[CCSD(T)//ωB97X-D3(BJ)] dissociative electron attachment to gas-phase AlH2F yielding H⁻ and AlHF (remark: not checked against measurements): 0 K thermochemical threshold energy = 2.88 eV
[r2SCAN-D4//ωB97X-D3(BJ)] gas-phase ion-pair formation e⁻ + CoCl2(NHMe2) → CoCl2⁻ + HNMe2⁺ + e⁻ (remark: not checked against measurements): 0 K thermochemical threshold energy = 6.75 eV
[ωB97M-V//ωB97X-D3(BJ)] gas-phase ion-pair formation e⁻ + Rh(EtCp)2 → Rh(EtCp)⁺ + EtCp⁻ + e⁻ (remark: not checked against measurements): 0 K thermochemical threshold energy = 8.39 eV
[r2SCAN-D4//ωB97X-D3(BJ)] gas-phase dissociative ionization e⁻ + GeF4(NCMe) → GeF3(NCMe)⁺ + F + 2 e⁻, NCMe: acetonitrile (remark: not checked against measurements): 0 K thermochemical threshold energy = 11.97 eV
[B2GP-PLYP-D3(BJ)//ωB97X-D3(BJ)] ionizing collision of an electron with a free NbOBr3 molecule producing NbBr3 + O⁺ + 2e (remark: not checked against measurements): 0 K thermochemical threshold energy = 21.43 eV
[PBE0-D3(BJ)//ωB97X-D3(BJ)] the gas-phase dissociative electron attachment e⁻ + HfF(NH3) → HfF⁻ + NH3 (remark: not checked against measurements): 0 K thermochemical threshold energy = 0.73 eV
[CCSD(T)//ωB97X-D3(BJ)] dissociative electron attachment to gas-phase CFCl yielding F⁻ and CCl (remark: not checked against measurements): 0 K thermochemical threshold energy = 1.56 eV
[B2GP-PLYP-D3(BJ)//ωB97X-D3(BJ)] the gas-phase dissociative electron attachment e⁻ + W(NO) → W + NO⁻ (remark: not checked against measurements; a ground state's spin is unsure): 0 K thermochemical threshold energy = 2.84 eV
[B2GP-PLYP-D3(BJ)//ωB97X-D3(BJ)] gas-phase ion-pair formation e⁻ + MoCp2Br2 → MoCp2Br⁺ + Br⁻ + e⁻ (remark: not checked against measurements; a ground state's spin is unsure): 0 K thermochemical threshold energy = 5.47 eV
[r2SCAN-D4//ωB97X-D3(BJ)] gas-phase DEA channel ZrCl(NH2) + e⁻ → ZrCl⁻ + NH2 (remark: not checked against measurements; a ground state's spin is unsure): 0 K thermochemical threshold energy = 3.37 eV
[r2SCAN-D4//ωB97X-D3(BJ)] gas-phase dissociative ionization e⁻ + P(OEt)3 → P(OEt)2⁺ + OEt + 2 e⁻ (remark: not checked against measurements; a structure keeps a stray imaginary mode): 0 K thermochemical threshold energy = 9.94 eV
[B2GP-PLYP-D3(BJ)//ωB97X-D3(BJ)] the gas-phase dissociative ionization e⁻ + RuH(PF3)3 → Ru(PF3)3 + H⁺ + 2 e⁻ (remark: not checked against measurements; a ground state's spin is unsure): 0 K thermochemical threshold energy = 16.16 eV
[r2SCAN-D4//ωB97X-D3(BJ)] the gas-phase dissociative ionization e⁻ + BH3(CO) → BH3⁺ + CO + 2 e⁻ (remark: not checked against measurements): 0 K thermochemical threshold energy = 13.19 eV
[r2SCAN-D4//ωB97X-D3(BJ)] electron-impact cracking of LaCl3(OH2) gas to LaCl2(OH2)⁺ + Cl + 2e⁻ (remark: not checked against measurements): 0 K thermochemical threshold energy = 10.76 eV
[ωB97M-V//ωB97X-D3(BJ)] electron-induced cleavage of a free WOF4(AsH3) molecule into neutral WOF4, the AsH3⁺ fragment ion and 2 outgoing electrons (remark: not checked against measurements): 0 K thermochemical threshold energy = 10.06 eV
[PBE0-D3(BJ)//ωB97X-D3(BJ)] gas-phase dissociative ionization e⁻ + MnCp(OH) → Mn(OH) + Cp⁺ + 2 e⁻ (remark: not checked against measurements): 0 K thermochemical threshold energy = 11.43 eV